Computed values

Within HSE06 on r²SCAN geometries, an O atom (bonded to 2 Ga and 1 Zn; 3.56 Å from the defect) at an O vacancy (charge +2; the missing O was bonded to 1 Ga and 2 Zn; nearest metals Ga at 2.0 Å, Ga at 3.0 Å, Zn at 3.0 Å, Zn at 3.0 Å and Ga at 3.1 Å) in amorphous InGaZnO4 (cooled at 270 K/ps) (remark: such values missed their lab check; a learned potential made the glass; includes a lasting rearrangement of the glass) is found to have a ¹⁷O C_Q of 3.86 MHz.